{"formula": "the reaction Ru(dmpd)2(g) + 7 HCHO(g) → Ru(s) + 7 C2H2(g) + 7 CO(g) + 11 H2(g)", "case": "dmpd: 2,4-dimethylpentadienyl", "xc": "ωB97M-V with measured sublimation enthalpies", "remark": "this method missed its lab check", "enthalpy change of the reaction at 298 K [eV]": 15.54}
{"formula": "reaction Mo(acac)3(g) + 9/2 HCHO(g) → Mo(s) + 9/2 C2H2(g) + 21/2 CO(g) + 21/2 H2(g)", "case": "acac: acetylacetonate", "xc": "ωB97M-V with measured sublimation enthalpies", "remark": "this method missed its lab check", "enthalpy change of the reaction at 298 K [eV]": 16.99}